Calculated properties

Formula & Space group & System & Functional & Remark & Result \\
\hline
Cu2CdSnTe4 & I-42m & Mn substituting for Cu, 10% Mn & r2SCAN meta-GGA & - & lattice constant a 6.285 Å; lattice constant c 12.45 Å; mean distance from the doped site to its 4 nearest neighbours 2.729 Å; change in volume per atom 1.649 % \\
Hf3Mo2Pd & Cmmm & - & MACE-MPA-0 (machine-learned potential) & - & formation energy -0.31 eV per atom \\
hexagonal iron cyanamide (FeCN$_2$) & P6$_3$/mmc & (11$\bar{2}$0) surface, 6.1 Å film & r2SCAN meta-GGA & not the ground state & net magnetic moment 1.00 μB per atom \\
TlInF3 & C2/m & - & HSE06 hybrid DFT & - & calculated band gap 3.07 eV \\
tetragonal SrPdTe(110) & I4$_1$md & 18.8 Å film & r2SCAN meta-GGA & - & surface energy 0.55 J/m² \\
rhombohedral Nb$_2$Co$_3$Zn$_2$(0001) & R$\bar{3}$m & 6.3 Å film & DFT (PBEsol) & - & density of states within about 0.2 eV of the Fermi level 0.468 states/eV per atom; largest spin moment on one atom 0.000 μB \\
hexagonal Cr$_3$N(11$\bar{2}$0) & P6$_3$22 & 4.6 Å film & PET-OMat-S (machine-learned potential) & - & surface energy 2.53 J/m² \\
tetragonal distrontium stannate (Sr$_2$SnO$_4$) & P4$_2$/ncm & substitutional Cr impurity at the Sn site, 1 in 4 & WC & - & net spin moment of the cell 2 μB; largest spin moment on one atom 1.906 μB \\
MgMn2Cl6 & C2/m & neutral Cl vacancy (next to 1 Mg and 2 Mn), 36-atom cell, from the pure elements & HSE06 hybrid DFT & not the ground state; doubtful: it includes the strain energy of another functional's geometry & formation energy 4.88 eV \\
monoclinic Cd$_2$HgSeTe$_2$(010) & Cm & 4.5 Å film & HSE06 hybrid DFT & - & calculated smallest direct gap 2.438 eV \\
chromium monogermanide (CrGe) & - & (10$\bar{1}$0) slab, about 12 Å thick, with Pb for the outermost Ge & BEEF-vdW & doubtful & calculated band gap 0.00 eV \\
CsLiI2 & Immm & - & DFT (PBEsol) & - & volume 40.8 Å³ per atom \\